crystal, system, theory, remark, result
"disordered RuO2 layer on Ru(0001), with 3.8 OH per nm² (a model of ruthenium's native oxide), carrying the product of O-H* + RuO4 → O-RuO3(OH)*", "reaction RuO3(OH)* + H2 → (RuO3(OH)·H2)* (with its H-H bond parted), A = 1.57 nm² per cell", rev-vdW-DF2//r2SCAN+rVV10, not checked against measurements; its electronic state is in doubt; one patch of a glass that a learned potential made; the reference surface relaxed to a lower form; the surface rearranged as it relaxed, activation barrier (from the adsorbed state) 0.87 eV; transition-state energy (relative to the separated reactants) 0.89 eV; reaction energy (from the separated reactants to the adsorbed products) -1.69 eV
2×1 reconstruction of the Si₀.₅Ge₀.₅ (100) surface terminated with one hydrogen per dimerized atom, "reaction Si-H* + Hf(NEtMe)4 → Si-NEtMe* + HfH(NEtMe)3 (Hf(NEtMe)4 = tetrakis(ethylmethylamido)hafnium), A = 1.22 nm² per cell", r2SCAN+rVV10, this method missed its lab check on barriers; a lower path may exist; crowded by its periodic images; one random arrangement of the alloy, activation barrier (from the adsorbed state) 0.89 eV; transition-state energy (relative to the separated reactants) 0.05 eV
"amorphous TiO2 with 4.1 OH per nm², carrying the product of O-H* + Mo(cht)(CO)3 → O-Mo(CO)3(cht·H)*", "reaction Mo(CO)3(cht·H)* + H2 → MoH(CO)3(cht·H)* + H* (with that H on an atom that held the fragment), 1.46 nm² cell", rev-vdW-DF2//r2SCAN+rVV10, not checked against measurements; a higher saddle may lie on the way; one patch of a glass that a learned potential made, activation barrier (from the adsorbed state) 1.12 eV; transition-state energy (relative to the separated reactants) 1.04 eV
amorphous HfO2 with 6.7 OH per nm², "reaction OH* + BuSH → SBu* + H2O (BuSH = butanethiol), 1.19 nm² cell", HSE06-D3(BJ)//r2SCAN+rVV10, r2SCAN+rVV10 missed its lab check on barriers; one patch of a glass that a learned potential made, activation barrier (from the adsorbed state) 0.64 eV; transition-state energy (relative to the separated reactants) -0.62 eV
"clean c-TaN(100), distorted", "reaction SiMe2(NMe2)2 → SiMe2(NMe2)* + NMe2* (SiMe2(NMe2)2 = bis(dimethylamino)dimethylsilane), A = 1.54 nm² per cell", r2SCAN+rVV10, this method missed its lab check on barriers; a structure isn't fully relaxed; the ideal slab's distortion is peculiar to this cell, activation barrier (from the adsorbed state) 0.09 eV; transition-state energy (relative to the separated reactants) -2.43 eV
clean copper (111) surface, "reaction Mn(iPr-amd)2 → C16H33MnN4* + H* (by C-H scission; Mn(iPr-amd)2 = bis(N,N'-diisopropylacetamidinato)manganese), A = 1.48 nm² per cell", rev-vdW-DF2//r2SCAN+rVV10, r2SCAN+rVV10 missed its lab check on barriers; crowded by its periodic images; the adsorbed molecule has a nearly broken bond, activation barrier (from the adsorbed state) 1.11 eV
wurtzite CoO(0001) with 5.7 bridging OH per nm² (a model of cobalt's native oxide), "reaction O-[C6H11]* + MoCl5 → O-MoCl4* + [C6H11]Cl* at a full inhibitor layer of 3-hexyne (bound by hexyne + H* → C6H11*; 2.8 per nm²), 1.40 nm² cell", r2SCAN+rVV10, "not checked against measurements; a higher saddle may lie on the way; an unconfirmed saddle; other bonds change too; the adsorbed precursor is ionized, so this holds only at about one per cell", activation barrier (from the adsorbed state) 2.74 eV
clean tungsten (110) surface, "reaction [C6H5N]H* + Mo(NMe2)4 → [C6H5N]Mo(NMe2)3* + HNMe2 (Mo(NMe2)4 = tetrakis(dimethylamido)molybdenum) at a full inhibitor layer of aniline (bound by aniline → C6H6N* + ½ H2; 2.7 per nm²), less one molecule per cell,, A = 1.48 nm² per cell", rev-vdW-DF2//r2SCAN+rVV10, not checked against measurements; its electronic state is in doubt, activation barrier (from the adsorbed state) 1.10 eV